gas-phase reaction VF → V + F | a collision-limit estimate on CCSD(T)//PBE0-D3(BJ) (remark: not checked against measurements; a ground state's spin is unsure; a large T1 diagnostic; the program warned about an electronic state) | log10 of an upper bound on the high-pressure rate constant in s⁻¹ (200 °C): -43.9 | log10 of an upper bound on the high-pressure rate constant in s⁻¹ (300 °C): -33.6 | log10 of an upper bound on the high-pressure rate constant in s⁻¹ (400 °C): -26.3
(10-10)-oriented AlN whose outermost Al atoms each carry one OH and whose outermost N atoms each carry one H, Cl atom (bonded to Zr; one of 4 alike) of intact adsorbed ZrCl4, coverage 1.08 per nm² | PBEsol ΔSCF on r²SCAN+rVV10 geometries (remark: its lab check passed, but had no case like this; the surface is metastable, as it has a lower form) | core-level Cl 2p3/2 binding energy (from the vacuum level of the adsorbate-free surface, calibrated to one measured line): 203.19 eV
low-cristobalite SiO2(101) (single-silanol coverage: 4.9 nm⁻²), band of the C-C stretch of CH bonded to two C and Hf (mixed with the bend of CH bonded to two C and Hf; C-C stretch of CH3 bonded to C; the highest in wavenumber of 3 such; 2 modes per cell) at the reacting site after the step O-H* + Hf(MeCp)2Me(OMe) → O-Hf(MeCp)2Me* + MeOH, 1.6 nm² cell | PBEsol (remark: the product may have lower forms) | mean length of the stretching bonds: 1.421 Å
thermal ALD of NiSi2 on Si-terminated NiSi2(111) using Ni(Me-amd)2 followed by SiH2I2, doses: 10 Pa for 2 s then 100 Pa for 10 s, with 5 s purges, Me-amd: N,N'-dimethylacetamidinate | a mean-field microkinetic model on r²SCAN+rVV10//rev-vdW-DF2 (worse than guessing on published processes) (remark: this model missed its lab check; growth from the precursor alone may be false; the precursor already loosens a ligand as it lands; the model has no sink for the precursor's carbon, so any that stays limits growth; saturation is unsure, as dense layers rebuild the surface; no growth of NiSi2, with solid Si3N4 favoured; that may be false, as this functional puts deposition too far uphill) | net Ni growth per cycle (200 °C): 0.034 atoms/nm² | net Si growth per cycle (200 °C): 0.017 atoms/nm²
Si0.5Ge0.5(100)-(2×1), with one Cl on each dimer atom, one impact of a neutral 50 eV Ar atom, incident at 75° from the normal, on a line that passes 1.96 Å from Cl 2.0 Å above the top and 1.78 Å from Cl 1.9 Å above the top, slab at 0 K, at the moment of the greatest force on the projectile | PBEsol on r²SCAN geometries (remark: not checked against measurements; one trajectory, not a mean) | potential energy (relative to the slab at rest and the projectile far away): 2.54 eV
4H-carborundum (#186), (Mg_Si–C_Si) defect complex, on the hexagonal site of Si and the quasi-cubic site of Si, net spin 2 μB at charge 0 and 1 μB at charge -1, in a metastable form at charge -1 | DD-r²SCAN (remark: the spin is unsure; such values missed their lab check) | relaxation energy (charge 0, from the geometry of charge -1): 0.34 eV | Huang Rhys factor (charge 0, from the geometry of charge -1): 4.9 | effective phonon energy (charge 0, along the 0/-1 configuration coordinate): 60 meV | relaxation energy (charge -1, from the geometry of charge 0): 0.42 eV | Huang Rhys factor (charge -1, from the geometry of charge 0): 5.7 | effective phonon energy (charge -1, along the 0/-1 configuration coordinate): 68 meV
O absorbed interstitially just under the (111) surface of Pd, the most weakly bound atom of an adsorbed layer of 10.1 O atoms/nm² (6 per cell), with the others left on the surface, most stable site 2.15 to 4.3 Å deep | BEEF-vdW on rescaled rev-vdW-DF2 geometries (remark: the same calculation in rev-vdW-DF2 missed its lab check on pure metals) | energy relative to O on the surface: 0.52 eV
amorphous In-Ga-Zn oxide (In:Ga:Zn = 1:3:2), O atom (bonded to 1 In, 1 Ga and 2 Zn; 3.05 Å from the defect) at an O vacancy (charge +2; the missing O was bonded to 1 In, 2 Ga and 1 Zn; nearest metals In at 2.0 Å, Ga at 2.3 Å, Zn at 2.4 Å, Ga at 2.4 Å and In at 2.7 Å) | r2SCAN (remark: not checked against measurements; a learned potential made the glass; includes a lasting rearrangement of the glass; without the cell's charged background, about 0.2 eV higher per unit of positive charge; with the core hole its sign may differ) | initial-state O 1s binding-energy shift (relative to its element's mean in the defect-free film): -0.06 eV | initial-state O 1s binding-energy shift (relative to the same atom without the defect): -0.34 eV
H-terminated Si(111) (one H per surface Si atom), etch step I2(g) → I (on a further Si) + I (on a further Si), with the surface's Si-Si parted, and Si-H formed (the first reaction of I2 near the Si-Si back bond of (*Si)3SiI), 1.15 nm² cell | rev-vdW-DF2//r²SCAN+rVV10 (remark: r2SCAN+rVV10 missed its lab check on barriers; another bond may react more easily) | activation barrier (from the adsorbed state): 0.97 eV | transition-state energy (relative to the separated reactants): 0.55 eV | reverse barrier: 0.31 eV | overall barrier (largest rise from any state to a later one): 0.97 eV
a-InGaO (In:Ga = 3:1), O atom (neighbours Ga at 1.93 Å (which has 5 O), In at 2.12 Å (6 O), In at 2.16 Å (6 O), In at 2.33 Å (5 O); 2.7 Å from the defect) at an O vacancy holding one H (charge +1; as H on metal; the missing O was bonded to 3 In and 1 Ga; nearest metals In at 2.1 Å, Ga at 2.2 Å, In at 2.2 Å, In at 2.5 Å and In at 3.4 Å) | HSE06 ΔSCF on r²SCAN geometries (remark: not checked against measurements; a learned potential made the glass; without the cell's charged background, about 0.2 eV higher per unit of positive charge) | core-level O 1s binding-energy shift (relative to its element's mean in the defect-free film): 0.26 eV
third transition state in the aqueous cleavage of the Si-N bond of Si(CH2SiH3)(OH)2-NHSiH3 (a cluster model of SiCN) by F⁻ with NH4⁺, 3 further explicit waters, etchant at 1 mol/L, its parts already together, associative path; at this point: H transfer | B3LYP-D4/C-PCM | Si-N distance (bond to the leaving group): 2.113 Å | magnitude of the imaginary frequency: 780 cm-1
ordered AlSb0.75As0.25 (#215), Mn_i center, an ordered alloy | DD-RSH-CAM | distance from the Mn atom to its nearest neighbour, Al (charge +2): 2.85 Å | distance from the Mn atom to its nearest neighbour, Al (charge +1): 2.87 Å | distance from the Mn atom to its nearest neighbour, Al (charge 0): 2.91 Å
MoSi2 (I4/mmm), free-standing 1.19 nm thick (101) film, 12 atomic layers, both faces Si-terminated and cut 0.99 Å above the next Mo layer, with 7.4 Cl atoms/nm² adsorbed in an ordered layer on the top face | PBEsol on rescaled r²SCAN geometries | density of states at the Fermi level (per atom of the conductor): 0.249 states/(eV atom)
pristine Mo(110) slab, band of the antisymmetric C-H stretch of CH3 bonded to N (2 modes per cell) at the reacting site after the step NMe2* → NMe* + CH3* (earlier: NMe2 is adsorbed alone), 1.1 nm² cell | r²SCAN+rVV10 (remark: the product may have lower forms) | mean length of the stretching bonds: 1.096 Å | Cartesian force constant between the bond's two atoms (along the bond): 28.9 eV/Å²
a-GaZnO (Ga:Zn = 5:1), O atom (bonded to 3 Ga at 1.87 to 1.94 Å), defect-free, quenched sample 8 | r2SCAN (remark: such values missed their lab check; a learned potential made the glass) | quadrupole coupling C_Q of ¹⁷O: 7.09 MHz | field-gradient asymmetry η: 0.13
gas-phase dissociative ionization e⁻ + Te(OH)(OtBu) → Te(OH) + OtBu⁺ (rearranged) + 2 e⁻ | CCSD(T)//ωB97X-D3(BJ) (remark: not checked against measurements) | thermochemical threshold energy at 0 K: 8.49 eV